With MACE-MPA-0 (machine-learned potential), we obtain for tetragonal YRh2GeAs [I4mm] an elastic stiffness constant C44 of 29.39 GPa, a Poisson's ratio ν_H in the Hill approximation of 0.346, a polycrystalline longitudinal sound velocity of 4.678 km/s, a shear sound speed (polycrystalline) of 2.268 km/s and an elastic Debye temperature θ_D of 290.9 K.

With MACE-MPA-0 (machine-learned potential), we obtain for hexagonal CdMgO2 [P63/mmc] an elastic stiffness constant C11 of 104.0 GPa, an elastic stiffness constant C12 of 48.10 GPa, an elastic stiffness constant C13 of 59.61 GPa, an elastic stiffness constant C33 of 242.3 GPa and an elastic stiffness constant C44 of -37.09 GPa.

Calculations on monoclinic Sc4S7O [Cm] with HSE06 (remark: doubtful: it includes the strain energy of another functional's geometry) yield a formation enthalpy of -1.82 eV per atom.

Calculations on cubic AgSnSb [F-43m] (+1.5% uniaxial strain along [001]) with PET-OMat-S+D3(BJ) (machine-learned potential) yield a lowest zone-center optical phonon frequency (negative if imaginary) of 64.49 cm-1.

With HSE06, we obtain for orthorhombic SrLaAgSeTe2 [Cmcm] a computed electronic band gap of 1.65 eV.

With rVV10, we obtain for trigonal HgCdTe2 [P3m1] a D_calc of 7.313 g/cm³, an average nearest-neighbor distance of 2.977 angstrom, a cell parameter a of 4.371 angstrom, a lattice parameter c of 15.59 angstrom and a mean distance between the mercury site and the 3 closest atoms of 3.069 angstrom.

Calculations on tetragonal Cd2SeTe [P4/nmm] with LDA yield a density of states within about 0.2 eV of the Fermi energy of 0.387 states/eV per atom.

Calculations on tetragonal Mg4ZnO5 [I4/m] (+0.5% biaxial strain in the (100) plane) with r²SCAN yield a computed electronic band gap of 4.07 eV.

With GGA-PBEsol, we obtain for Zr3VP4 [P3m1] a lowest zone-center optical phonon frequency (negative if imaginary) of 116.5 cm-1.

Calculations on orthorhombic La2NiZn [Amm2] (+3% biaxial strain in the (001) plane) with PET-OMat-S (machine-learned potential) yield a lowest zone-center optical phonon frequency (negative if imaginary) of 51.14 cm-1.

With vdW-DF3-opt1, we obtain for monoclinic MgSiO3 [C2/m] an effective mass of electrons of 0.43 m_0.

With HSE06, we obtain for KTlPb2Br6 [R3] a formation enthalpy of -1.22 eV per atom.